Calculated properties

When Pt₄Pd₄Bi (I4/mmm, No. 139) is calculated with PBEsol, the lowest optical phonon frequency at Γ (imaginary shown as negative) is 86.70 cm⁻¹.

We ran EAM (force field) on Fe₂Pt₃Al (Cmmm, No. 65) and found that its lowest optical phonon frequency at Γ (imaginary shown as negative) is 75.21 cm⁻¹.

We ran PBEsol on Ca5Ag (C2/m) and found that its lowest optical phonon frequency at Γ (imaginary shown as negative) is 44.27 cm⁻¹.

When Ba₅Ga (P4/mmm, No. 123) is calculated with PET-MAD-S 1.6 (machine-learned potential), the lowest optical phonon frequency at Γ (imaginary shown as negative) is 22.47 cm⁻¹.

When Zr2TiS4Se2 (Cm) is calculated with rVV10, the lowest optical phonon frequency at Γ (imaginary shown as negative) is -43.17 cm⁻¹.

When CsK₂CdF₅ (Immm, No. 71) is calculated with PET-MAD-S 1.6 (machine-learned potential), the lowest optical phonon frequency at Γ (imaginary shown as negative) is 17.86 cm⁻¹.

When MoNi5 (Cmmm) is calculated with PBEsol, the lowest optical phonon frequency at Γ (imaginary shown as negative) is 172.4 cm⁻¹.

We ran PET-OMAD-S (machine-learned potential) on Sr₂Ag (C2/m, No. 12) and found that its lowest optical phonon frequency at Γ (imaginary shown as negative) is 48.95 cm⁻¹.

When HfZrS₃Se (C2/m, No. 12) is calculated with rVV10, the lowest optical phonon frequency at Γ (imaginary shown as negative) is 24.21 cm⁻¹.

When KNaC₂ (Pnma, No. 62) is calculated with PET-OMAD-S (machine-learned potential), the lowest optical phonon frequency at Γ (imaginary shown as negative) is 77.50 cm⁻¹.

When Sc₆Ir₅Pt (Cmmm, No. 65) is calculated with PBEsol, the lowest optical phonon frequency at Γ (imaginary shown as negative) is 91.33 cm⁻¹.

We ran MACE-MPA-0 (machine-learned potential) on Ag2SiTe3 (Cc) and found that its lowest optical phonon frequency at Γ (imaginary shown as negative) is 27.79 cm⁻¹.

We ran PET-OMat-S (machine-learned potential) on Hf₃Pd₂NiGaAl₂ (Amm2, No. 38) and found that its lowest optical phonon frequency at Γ (imaginary shown as negative) is 90.80 cm⁻¹.

When La2AgSi (P21/m) is calculated with PBEsol, the lowest optical phonon frequency at Γ (imaginary shown as negative) is 55.34 cm⁻¹.

When Mn₂Fe₅ (P1̄, No. 2) is calculated with PET-OMat-S (machine-learned potential), the lowest optical phonon frequency at Γ (imaginary shown as negative) is 151.1 cm⁻¹.

We ran MACE-MPA-0 (machine-learned potential) on TaNb₂Co₉ (R3̄m, No. 166) and found that its lowest optical phonon frequency at Γ (imaginary shown as negative) is 83.56 cm⁻¹.